{"compound": "SrCoPaO5", "space_group": "C2/c, No. 15", "method": "r²SCAN+U", "electrons per atom (filled shells, O 2p)": 4.9, "band centre from the valence band top (filled shells, O 2p) [eV]": -2.24}
{"compound": "La4Pt3Sn", "space_group": "Pmm2, No. 25", "method": "r2SCAN meta-GGA", "electrons per atom (filled shells, Sn 5s)": 1.3, "band centre from the Fermi level (filled shells, Sn 5s) [eV]": -7.26, "electrons per atom (filled shells, Sn 5p)": 2.8, "band centre from the Fermi level (filled shells, Sn 5p) [eV]": -1.86}
{"compound": "TlAg3Br2Cl6", "space_group": "C2/m, No. 12", "method": "r²SCAN+rVV10", "electrons per atom (filled shells, Tl 6s)": 1.1, "band centre from the Fermi level (filled shells, Tl 6s) [eV]": -6.79, "electrons per atom (filled shells, Tl 6p)": 1.3, "electrons per atom (filled shells, Ag 4d)": 9.7, "band centre from the Fermi level (filled shells, Ag 4d) [eV]": -3.07, "electrons per atom (filled shells, Br 4p)": 5.4}
{"compound": "Ba2MnSbO6", "space_group": "I4/mmm, No. 139", "method": "r²SCAN+U", "electrons per atom (filled shells, Sb 5p)": 1.1, "band centre from the valence band top (filled shells, Sb 5p) [eV]": -5.22, "electrons per atom (filled shells, O 2p)": 5.2, "band centre from the valence band top (filled shells, O 2p) [eV]": -2.56}
{"compound": "Co2NiRh3", "space_group": "Cmmm, No. 65", "method": "r2SCAN meta-GGA", "electrons per atom (filled shells, Co 3d)": 7.6, "band centre from the Fermi level (filled shells, Co 3d) [eV]": -2.98, "electrons per atom (filled shells, Ni 3d)": 8.7, "band centre from the Fermi level (filled shells, Ni 3d) [eV]": -2.11, "electrons per atom (filled shells, Rh 4d)": 8.3, "band centre from the Fermi level (filled shells, Rh 4d) [eV]": -2.95}
{"compound": "Cs2Pu3O6", "space_group": "C2/m, No. 12", "method": "r²SCAN+U", "electrons per atom (filled shells, O 2p)": 4.8, "band centre from the valence band top (filled shells, O 2p) [eV]": -3.89}
{"compound": "CoGe13Si17P", "space_group": "P1", "method": "r2SCAN meta-GGA", "electrons per atom (filled shells, Si 3p)": 2.7, "band centre from the valence band top (filled shells, Si 3p) [eV]": -3.85, "electrons per atom (filled shells, P 3p)": 3.6, "band centre from the valence band top (filled shells, P 3p) [eV]": -4.22}
{"compound": "Fr2KYAt6", "space_group": "Fm-3m, No. 225", "method": "r²SCAN+rVV10", "electrons per atom (filled shells, K 3p)": 6.0, "band centre from the valence band top (filled shells, K 3p) [eV]": -13.03, "electrons per atom (filled shells, Y 4d)": 1.8, "band centre from the valence band top (filled shells, Y 4d) [eV]": -1.97, "electrons per atom (filled shells, At 6p)": 5.5, "band centre from the valence band top (filled shells, At 6p) [eV]": -1.14}
{"compound": "K3In(IO3)6", "space_group": "P-1", "method": "r2SCAN meta-GGA", "electrons per atom (filled shells, K 3p)": 6.0, "band centre from the valence band top (filled shells, K 3p) [eV]": -10.92, "electrons per atom (filled shells, In 5s)": 0.5, "band centre from the valence band top (filled shells, In 5s) [eV]": -5.50, "electrons per atom (filled shells, In 5p)": 0.8, "band centre from the valence band top (filled shells, In 5p) [eV]": -3.95}
{"compound": "BaPo(BO3)2", "space_group": "R-3, No. 148", "method": "r2SCAN meta-GGA", "electrons per atom (filled shells, Ba 5p)": 5.9, "band centre from the valence band top (filled shells, Ba 5p) [eV]": -10.80, "electrons per atom (filled shells, B 2p)": 1.0, "band centre from the valence band top (filled shells, B 2p) [eV]": -4.57, "electrons per atom (filled shells, Po 6p)": 1.6, "band centre from the valence band top (filled shells, Po 6p) [eV]": -5.47}
{"compound": "Mn2ZrS4", "space_group": "P4122", "method": "r2SCAN meta-GGA", "electrons per atom (filled shells, Mn 3d)": 5.3, "band centre from the valence band top (filled shells, Mn 3d) [eV]": -2.91, "electrons per atom (filled shells, Zr 4d)": 2.5, "electrons per atom (filled shells, S 3p)": 4.9, "band centre from the valence band top (filled shells, S 3p) [eV]": -3.31}
{"compound": "KIn2TiBr6", "space_group": "P-1, No. 2", "method": "r²SCAN+U+rVV10", "electrons per atom (filled shells, K 3p)": 6.0, "band centre from the valence band top (filled shells, K 3p) [eV]": -13.40, "electrons per atom (filled shells, In 5s)": 1.9, "band centre from the valence band top (filled shells, In 5s) [eV]": -2.67, "electrons per atom (filled shells, In 5p)": 0.8, "electrons per atom (filled shells, Ti 3d)": 2.4}
{"compound": "MnRu2Rh9", "space_group": "P-1, No. 2", "method": "r2SCAN meta-GGA", "electrons per atom (filled shells, Mn 3d)": 5.5, "band centre from the Fermi level (filled shells, Mn 3d) [eV]": -2.91, "electrons per atom (filled shells, Ru 4d)": 7.1, "band centre from the Fermi level (filled shells, Ru 4d) [eV]": -3.10, "electrons per atom (filled shells, Rh 4d)": 8.2, "band centre from the Fermi level (filled shells, Rh 4d) [eV]": -3.10}
{"compound": "Au4InSb2", "space_group": "P-1", "method": "r2SCAN meta-GGA", "electrons per atom (filled shells, Au 5d)": 9.7, "band centre from the Fermi level (filled shells, Au 5d) [eV]": -4.73, "electrons per atom (filled shells, In 5s)": 1.4, "band centre from the Fermi level (filled shells, In 5s) [eV]": -5.48, "electrons per atom (filled shells, In 5p)": 2.0, "band centre from the Fermi level (filled shells, In 5p) [eV]": -3.75}
{"compound": "Ba3Ru2O7", "space_group": "I4/mmm, No. 139", "method": "r2SCAN meta-GGA", "electrons per atom (filled shells, Ba 5p)": 5.9, "band centre from the Fermi level (filled shells, Ba 5p) [eV]": -12.36, "electrons per atom (filled shells, Ru 4d)": 5.9, "band centre from the Fermi level (filled shells, Ru 4d) [eV]": -4.05, "electrons per atom (filled shells, O 2p)": 5.0, "band centre from the Fermi level (filled shells, O 2p) [eV]": -4.02}
{"compound": "Y3NiPd2", "space_group": "P4/mmm, No. 123", "method": "r2SCAN meta-GGA", "electrons per atom (filled shells, Y 4d)": 2.1, "band centre from the Fermi level (filled shells, Y 4d) [eV]": -2.33, "electrons per atom (filled shells, Ni 3d)": 8.9, "band centre from the Fermi level (filled shells, Ni 3d) [eV]": -1.73, "electrons per atom (filled shells, Pd 4d)": 9.3, "band centre from the Fermi level (filled shells, Pd 4d) [eV]": -3.47}
{"compound": "La2Ir4GaGe3", "space_group": "P-4m2, No. 115", "method": "r2SCAN meta-GGA", "electrons per atom (filled shells, La 5d)": 2.1, "band centre from the Fermi level (filled shells, La 5d) [eV]": -2.94, "electrons per atom (filled shells, La 4f)": 0.2, "band centre from the Fermi level (filled shells, La 4f) [eV]": -2.01, "electrons per atom (filled shells, Ir 5d)": 8.1, "band centre from the Fermi level (filled shells, Ir 5d) [eV]": -2.93}
{"compound": "Ba5IrSb2", "space_group": "Pnma, No. 62", "method": "r²SCAN+rVV10", "electrons per atom (filled shells, Sb 5p)": 4.9, "band centre from the Fermi level (filled shells, Sb 5p) [eV]": -1.76}
{"compound": "Zr4Ni3Ir", "space_group": "Pmm2, No. 25", "method": "r2SCAN meta-GGA", "electrons per atom (filled shells, Zr 4d)": 3.1, "band centre from the Fermi level (filled shells, Zr 4d) [eV]": -2.32, "electrons per atom (filled shells, Ni 3d)": 8.8, "band centre from the Fermi level (filled shells, Ni 3d) [eV]": -2.22, "electrons per atom (filled shells, Ir 5d)": 8.0, "band centre from the Fermi level (filled shells, Ir 5d) [eV]": -3.29}
{"compound": "vacancy-ordered double perovskite Cs2PdI6", "method": "r²SCAN+rVV10", "electrons per atom (filled shells, Cs 5p)": 6.0, "band centre from the Fermi level (filled shells, Cs 5p) [eV]": -7.43, "electrons per atom (filled shells, Pd 4d)": 8.9, "band centre from the Fermi level (filled shells, Pd 4d) [eV]": -3.65, "electrons per atom (filled shells, I 5p)": 5.3, "band centre from the Fermi level (filled shells, I 5p) [eV]": -1.65}
{"compound": "ScCoGe2", "space_group": "Pbam", "method": "r2SCAN meta-GGA", "electrons per atom (filled shells, Ge 4p)": 2.9, "band centre from the Fermi level (filled shells, Ge 4p) [eV]": -3.58}
{"compound": "CrFeRu2", "space_group": "Amm2", "method": "r2SCAN meta-GGA", "electrons per atom (filled shells, Cr 3d)": 5.0, "band centre from the Fermi level (filled shells, Cr 3d) [eV]": -2.41, "electrons per atom (filled shells, Fe 3d)": 6.6, "band centre from the Fermi level (filled shells, Fe 3d) [eV]": -3.21, "electrons per atom (filled shells, Ru 4d)": 7.3, "band centre from the Fermi level (filled shells, Ru 4d) [eV]": -2.90}
{"compound": "CsGdFeO3", "space_group": "P21/m", "method": "r²SCAN+U", "electrons per atom (filled shells, Cs 5p)": 5.9, "band centre from the valence band top (filled shells, Cs 5p) [eV]": -8.98, "electrons per atom (filled shells, Gd 5d)": 1.3, "band centre from the valence band top (filled shells, Gd 5d) [eV]": -3.77, "electrons per atom (filled shells, Gd 4f)": 7.1, "band centre from the valence band top (filled shells, Gd 4f) [eV]": -3.70}
{"compound": "NaCo2InF8", "space_group": "Cmmm, No. 65", "method": "r²SCAN+U", "electrons per atom (filled shells, F 2p)": 5.7, "band centre from the valence band top (filled shells, F 2p) [eV]": -3.85}
{"compound": "UPt5", "space_group": "F-43m, No. 216", "method": "r2SCAN meta-GGA", "electrons per atom (filled shells, U 6d)": 2.9, "band centre from the Fermi level (filled shells, U 6d) [eV]": -3.36, "electrons per atom (filled shells, U 5f)": 2.8, "band centre from the Fermi level (filled shells, U 5f) [eV]": -0.94, "electrons per atom (filled shells, Pt 5d)": 8.9, "band centre from the Fermi level (filled shells, Pt 5d) [eV]": -3.22}
{"compound": "Mg3AuAl3Ge2", "space_group": "P-62m, No. 189", "method": "r2SCAN meta-GGA", "electrons per atom (filled shells, Au 5d)": 9.5, "band centre from the Fermi level (filled shells, Au 5d) [eV]": -6.57, "electrons per atom (filled shells, Al 3p)": 2.5, "band centre from the Fermi level (filled shells, Al 3p) [eV]": -4.56, "electrons per atom (filled shells, Ge 4s)": 1.4, "band centre from the Fermi level (filled shells, Ge 4s) [eV]": -9.24}
{"compound": "Sc2ZrRu5B2", "space_group": "P4/mbm, No. 127", "method": "r2SCAN meta-GGA", "electrons per atom (filled shells, B 2p)": 2.4, "band centre from the Fermi level (filled shells, B 2p) [eV]": -3.89}
{"compound": "SrPdSn2Ge", "space_group": "I4mm, No. 107", "method": "r2SCAN meta-GGA", "electrons per atom (filled shells, Ge 4s)": 1.6, "band centre from the Fermi level (filled shells, Ge 4s) [eV]": -8.48, "electrons per atom (filled shells, Ge 4p)": 3.0, "band centre from the Fermi level (filled shells, Ge 4p) [eV]": -2.98}
{"compound": "C6H10N4", "space_group": "P2_1/c, No. 14", "method": "r²SCAN+rVV10", "electrons per atom (filled shells, C 2p)": 2.7, "band centre from the valence band top (filled shells, C 2p) [eV]": -5.93, "electrons per atom (filled shells, H 1s)": 0.7, "band centre from the valence band top (filled shells, H 1s) [eV]": -6.43, "electrons per atom (filled shells, N 2p)": 3.8, "band centre from the valence band top (filled shells, N 2p) [eV]": -4.50}
{"compound": "La3Ge", "space_group": "Pnma, No. 62", "method": "r2SCAN meta-GGA", "electrons per atom (filled shells, Ge 4p)": 3.0, "band centre from the Fermi level (filled shells, Ge 4p) [eV]": -1.80}
{"compound": "BaGaGe", "space_group": "P-6m2", "method": "r2SCAN meta-GGA", "electrons per atom (filled shells, Ge 4s)": 1.3, "band centre from the Fermi level (filled shells, Ge 4s) [eV]": -9.00, "electrons per atom (filled shells, Ge 4p)": 3.3, "band centre from the Fermi level (filled shells, Ge 4p) [eV]": -2.89}
{"compound": "CsMgPuF6", "space_group": "Imma, No. 74", "method": "r²SCAN+U", "electrons per atom (filled shells, F 2p)": 5.7, "band centre from the valence band top (filled shells, F 2p) [eV]": -4.80}